DFT results

crystal & space group & system & functional & remark & result \\
\hline
Ca$_{2}$VO$_{4}$ & I4/mmm & - & DFT (LDA) & - & density of states within about 0.2 eV of the Fermi level 0.322 states/eV per atom; spin polarisation near the Fermi level 72.05 %; largest spin moment on one atom 0.691 μB \\
BaCrS$_{2}$ & P4/nmm & +1.5% biaxial strain in the (001) plane & r2SCAN+SOC & - & density of states within about 0.2 eV of the Fermi level 0.140 states/eV per atom; largest spin moment on one atom 3.643 μB; largest orbital moment on one atom, in size 0.020 μB \\
La3RhS2 & I4/mmm & - & HSEsol+SOC & doubtful & density of states within about 0.2 eV of the Fermi level 0.612 states/eV per atom \\
YRu$_{2}$GeSi & I4mm & - & DFT (LDA) & - & density of states within about 0.2 eV of the Fermi level 0.538 states/eV per atom \\
Rh$_{3}$AgCu$_{2}$Al$_{2}$ & Pmmm & - & DFT (LDA) & - & density of states within about 0.2 eV of the Fermi level 0.379 states/eV per atom \\
Pd2AuTe6 & P-31m & +1.2% biaxial strain in the (0001) plane & DFT-r2SCAN & - & density of states within about 0.2 eV of the Fermi level 0.509 states/eV per atom; energy relative to the unstrained cell 2.503 meV/atom; mean in-plane stress, positive in tension 1.346 GPa \\
Au4In3Sb3 & P3m1 & - & OFR2 & - & density of states within about 0.2 eV of the Fermi level 0.369 states/eV per atom \\
Al2TaC2 & Immm & at 3 GPa & DFT-r2SCAN & - & density of states within about 0.2 eV of the Fermi level 0.340 states/eV per atom \\